| formula | symmetry | functional | absorption threshold for vertical transitions at α = 1 μm⁻¹ [eV] | calculated onset energy in excess of the band gap E_g [eV] | absorption threshold for vertical transitions at α = 10 μm⁻¹ [eV] | linear absorption coefficient (direct transitions, 589 nm) [per μm] | η_max of an ideal 0.5 μm thick solar cell (direct transitions only) [%] |
|---|---|---|---|---|---|---|---|
| RaCmF5 | C2/c | r²SCAN shifted to the HSE06 gap | 7.10 | 0.18 | 8.48 | 0.00 | 0.0 |